Simulation summary

r²SCAN+rVV10 gives magnesium telluride [Pa-3] a shear modulus μ of 17 GPa and an elastic modulus of 43 GPa.